Computed values

* W$_{2}$NbS$_{4}$Te$_{2}$ (Cm), pressurized to 4.5 GPa: DFT (LDA) V/N 18.3 Å3/atom
* InZnPdZr (Imm2): DFT-PBEsol V/N 17.4 Å3/atom
* Nb2O2IBr3 (P1), +1% uniaxial strain along [010]: r2SCAN+D3(BJ) V/N 24.1 Å3/atom
* InCsO$_{2}$ (R3m): PET-OMAD-S+D3(BJ) (machine-learned potential) V/N 16.3 Å3/atom
* Sn2HfSiO8 (Cmm2): DFT-r2SCAN V/N 11.0 Å3/atom
* PbLaO2Br (I4mm): DFT-r2SCAN V/N 22.3 Å3/atom
* In$_{3}$AuBa (I4mm): DFT-PBEsol V/N 27.0 Å3/atom
* PdNiPt$_{2}$Si$_{2}$ (P$\bar{4}$m2): HSEsol+SOC V/N 13.2 Å3/atom
* C$_{2}$BrNO (P$\bar{1}$), pressurized to 3 GPa: HSE06+D3 V/N 16.0 Å3/atom
* AlIn$_{3}$N$_{4}$ (P$\bar{4}$3m), under biaxial strain of +2% in the (001) plane: r2SCAN+rVV10 V/N 14.2 Å3/atom
* Nb$_{2}$VN$_{3}$ (Cm): BEEF-vdW V/N 10.3 Å3/atom
* ScSbSe$_{3}$ (P2$_{1}$/m): DFT-PBEsol V/N 26.5 Å3/atom